Simulation summary

Within r2SCAN+rVV10, Ta₅B₆(010) (Cmmm) deposited on InGaSb₂(001) (P4̄m2) [zincblende (100)] is found to have a shortest distance across of 2.29 Å.
Within r2SCAN+rVV10, Ti₂AlC(0001) (P6₃/mmc) deposited on Sr₂ZnN₂(110) (I4/mmm) is found to have a shortest distance across of 2.04 Å and an interface dipole of 2.55 eV.
CuAu₃(100) (Pm3̄m) deposited on GaSb(100) (F4̄3m) was studied in r2SCAN+rVV10, where its shortest distance across equals 2.54 Å and its interface dipole equals 0.79 eV.
Within r2SCAN+rVV10, TmAu(111) (Pm3̄m) deposited on In₂Ge₂O₇(010) (C2/m) is found to have a shortest distance across of 2.04 Å and an interface dipole of -1.60 eV.
Within r2SCAN+rVV10, Fm-3m Co2FeGa(100) on Pm-3m PbTiO3(100) is found to have a shortest distance across of 1.88 Å and an interface dipole of 0.23 eV.
Bi(011̄2) (R3̄m) deposited on ZrSiO₄(110) (I4₁/amd) was studied in r2SCAN+rVV10, where its shortest distance across equals 3.02 Å and its interface dipole equals -0.18 eV.
Within r2SCAN+rVV10, LaNi₂(100) (Fd3̄m) deposited on ZnP₂(001) (P4₃2₁2) is found to have a shortest distance across of 2.12 Å and an interface dipole of -0.59 eV.
Fm-3m NiSi2(110) on P21/c ZnAs2(100) was studied in r2SCAN+rVV10, where its shortest distance across equals 2.33 Å and its interface dipole equals 0.42 eV.
Fm-3m Ca(100) on P4/nmm CaHI(001) was studied in r2SCAN+rVV10, where its shortest distance across equals 3.64 Å and its interface dipole equals -0.07 eV.
C(111) (Fd3̄m) deposited on BiNbO₄(110) (Pnna) was studied in r2SCAN+rVV10, where its shortest distance across equals 1.39 Å.
Within r2SCAN+rVV10, Pm-3m BaMoO3(100) on I4/mmm Ba2HfS4(001) is found to have a shortest distance across of 2.41 Å and an interface dipole of -0.12 eV.
Within r2SCAN+rVV10, Fm-3m PrH2(110) on R-3c LaAlO3(10-14) is found to have a shortest distance across of 1.85 Å and an interface dipole of -1.39 eV.
Within r2SCAN+rVV10, Pmmn Cu3Al(001) on P4/mmm Ca3BN3(110) is found to have a shortest distance across of 1.89 Å and an interface dipole of 2.29 eV.
Within r2SCAN+rVV10, Fm-3m Ca(100) on Cmcm SnSe(010) is found to have a shortest distance across of 2.81 Å and an interface dipole of -0.95 eV.
P63/mmc Ti2AlN(0001) on P21 HfZrO4(102) [ferroelectric hafnia (210)] was studied in r2SCAN+rVV10, where its shortest distance across equals 2.11 Å and its interface dipole equals 1.70 eV.
NiGe(101) (Pnma) deposited on InS(100) (Pnnm) was studied in r2SCAN+rVV10, where its shortest distance across equals 2.16 Å and its interface dipole equals -1.11 eV.